Relaxed structures from a DFT study of a vacancy of Se in ZnSe (F-43m)

They can include metastable forms, forms that only their symmetry keeps from distorting, and reference structures, such as a clean host or a free molecule. Many lattices were held, and may come from another functional. Learned potentials proposed many of the starting structures, and made any amorphous part.

A supercell with the defect (107 Se and 108 Zn atoms), relaxed in r2SCAN:
215
Lattice="0 16.9995 0 -16.9995 0 0 0 0 16.9995" pbc="T T T"
Zn -11.325 0 0
Zn -8.483 2.824 0.005
Zn -11.317 5.682 0
Zn -5.668 5.655 0.008
Zn 0 5.675 0
Zn -14.175 8.516 0.005
Zn -8.484 8.515 0.008
Zn -2.825 8.506 0.015
Zn -11.344 11.332 0.008
Zn -5.628 11.372 0.015
Zn -0.005 11.38 0.005
Zn -8.494 14.174 0.015
Zn -5.62 16.993 0.004
Zn -2.854 2.816 0.051
Zn -14.183 14.146 0.052
Zn -2.56 14.441 0.492
Se -15.555 1.445 1.434
Se -9.913 1.413 1.418
Se -7.039 4.203 1.431
Se -12.737 4.262 1.422
Se -1.416 4.253 1.415
Se -15.586 7.087 1.418
Se -9.905 7.094 1.425
Se -4.25 7.082 1.418
Se -7.062 9.938 1.418
Se -1.421 9.933 1.421
Se -12.796 9.96 1.431
Se -9.918 12.749 1.418
Se -4.209 12.791 1.44
Se -12.747 15.584 1.415
Se -7.067 15.579 1.421
Se -4.119 1.271 1.452
Se -15.728 12.881 1.453
Zn -0.489 14.44 2.559
Zn -2.563 16.509 2.56
Zn -5.581 2.741 2.816
Zn -11.341 2.817 2.837
Zn -8.481 5.642 2.824
Zn -14.182 5.659 2.837
Zn -2.836 5.667 2.837
Zn -11.357 8.518 2.824
Zn -5.672 8.496 2.835
Zn -0.014 8.506 2.825
Zn -8.503 11.327 2.835
Zn -14.256 11.418 2.816
Zn -11.333 14.163 2.836
Zn -8.493 16.985 2.825
Zn -0.052 2.816 2.854
Zn -2.857 11.329 2.857
Zn -5.671 14.141 2.858
Zn -14.184 16.948 2.854
Se -1.455 1.271 4.117
Se -15.729 15.547 4.118
Se -12.769 1.399 4.242
Se -7.066 1.4 4.237
Se -15.601 4.231 4.242
Se -9.916 4.239 4.243
Se -4.235 4.222 4.235
Se -12.76 7.084 4.243
Se -7.083 7.07 4.25
Se -15.599 9.933 4.236
Se -9.929 9.917 4.25
Se -12.777 12.765 4.235
Se -1.438 12.791 4.208
Se -4.209 15.559 4.21
Se -1.418 7.082 4.25
Se -4.262 9.903 4.262
Se -7.097 12.737 4.262
Se -9.918 15.582 4.25
Zn -2.816 2.743 5.582
Zn -0.014 11.373 5.627
Zn -14.258 14.184 5.581
Zn -5.627 16.985 5.628
Zn -0.006 16.996 5.62
Zn -14.175 2.825 5.658
Zn -8.489 2.82 5.652
Zn -5.658 5.645 5.658
Zn -11.336 5.663 5.654
Zn -0.008 5.656 5.668
Zn -14.18 8.511 5.652
Zn -8.505 8.494 5.665
Zn -2.835 8.497 5.672
Zn -11.355 11.341 5.658
Zn -5.673 11.326 5.673
Zn -2.856 14.141 5.671
Zn -8.503 14.165 5.672
Zn -11.344 16.991 5.667
Se -1.431 4.204 7.039
Se -12.796 15.569 7.039
Se -15.598 1.402 7.062
Se -9.914 1.408 7.074
Se -4.236 1.4 7.067
Se -12.754 4.246 7.074
Se -7.08 4.239 7.08
Se -15.591 7.086 7.074
Se -9.922 7.078 7.08
Se -4.25 7.071 7.083
Se -12.761 9.92 7.08
Se -7.092 9.908 7.091
Se -1.418 9.938 7.061
Se -9.929 12.75 7.083
Se -4.262 12.737 7.097
Se -15.6 12.764 7.067
Se -7.062 15.581 7.062
Se -1.421 15.579 7.067
Zn -11.329 2.831 8.493
Zn -5.652 2.82 8.489
Zn -0.005 2.824 8.483
Zn -2.824 5.643 8.482
Zn -14.169 5.671 8.493
Zn -8.495 5.667 8.495
Zn -11.333 8.504 8.495
Zn -5.665 8.494 8.505
Zn -0.008 8.516 8.484
Zn -14.18 11.348 8.488
Zn -8.506 11.334 8.505
Zn -2.835 11.327 8.503
Zn -11.357 14.176 8.481
Zn -5.672 14.165 8.503
Zn -0.015 14.174 8.494
Zn -14.175 16.995 8.483
Zn -8.484 16.991 8.484
Zn -2.825 16.985 8.494
Se -12.75 1.41 9.904
Se -7.074 1.408 9.914
Se -1.418 1.413 9.913
Se -15.589 4.25 9.904
Se -9.914 4.248 9.914
Se -4.243 4.239 9.916
Se -12.751 7.086 9.914
Se -7.081 7.078 9.922
Se -1.425 7.095 9.905
Se -15.592 9.926 9.914
Se -9.923 9.919 9.921
Se -4.25 9.917 9.929
Se -7.083 12.75 9.929
Se -1.418 12.749 9.918
Se -12.761 12.756 9.916
Se -15.586 15.582 9.913
Se -9.906 15.574 9.905
Se -4.251 15.582 9.918
Zn -11.317 0 11.317
Zn 0 0 11.325
Zn -14.158 2.842 11.317
Zn -8.493 2.831 11.329
Zn -2.837 2.817 11.341
Zn -11.33 5.67 11.33
Zn -5.655 5.663 11.336
Zn 0 5.683 11.317
Zn -14.169 8.507 11.329
Zn -8.496 8.504 11.333
Zn -11.337 11.345 11.336
Zn -0.008 11.332 11.344
Zn -14.182 14.163 11.341
Zn -2.836 14.163 11.333
Zn -5.668 16.992 11.344
Zn -2.824 8.518 11.357
Zn -5.658 11.341 11.355
Zn -8.482 14.176 11.357
Se -15.577 1.423 12.74
Se -9.904 1.41 12.75
Se -12.745 4.255 12.745
Se -1.422 4.263 12.737
Se -15.589 7.096 12.75
Se -12.737 15.578 12.737
Se -1.415 15.584 12.747
Se -4.242 1.398 12.769
Se -7.074 4.245 12.754
Se -9.914 7.086 12.751
Se -4.243 7.084 12.76
Se -12.754 9.926 12.754
Se -7.08 9.919 12.76
Se -1.431 9.961 12.797
Se -15.601 12.758 12.769
Se -9.916 12.756 12.76
Se -4.235 12.764 12.777
Se -7.039 15.568 12.796
Zn -14.132 0.012 14.132
Zn -16.987 2.868 14.131
Zn -11.317 2.842 14.158
Zn -5.658 2.824 14.174
Zn -14.158 5.682 14.158
Zn -8.493 5.671 14.169
Zn -2.837 5.659 14.182
Zn -11.329 8.507 14.169
Zn -5.652 8.511 14.179
Zn -0.005 8.517 14.175
Zn -14.175 11.341 14.175
Zn -8.489 11.347 14.179
Zn -0.053 14.145 14.184
Zn -11.341 14.163 14.182
Zn -2.855 16.946 14.184
Zn -8.483 16.994 14.175
Zn -2.816 11.418 14.259
Zn -5.582 14.183 14.257
Se -12.74 1.422 15.577
Se -7.062 1.401 15.598
Se -1.434 1.445 15.554
Se -9.904 4.249 15.589
Se -4.242 4.23 15.6
Se -15.577 4.259 15.577
Se -12.75 7.095 15.589
Se -7.074 7.085 15.591
Se -1.418 7.087 15.586
Se -15.598 9.938 15.598
Se -9.914 9.925 15.591
Se -4.237 9.933 15.6
Se -12.768 12.758 15.601
Se -7.067 12.763 15.6
Se -15.555 15.565 15.554
Se -9.913 15.581 15.586
Se -1.454 12.882 15.73
Se -4.118 15.545 15.729
Zn -16.711 0.289 16.71
Zn -14.132 2.867 16.987
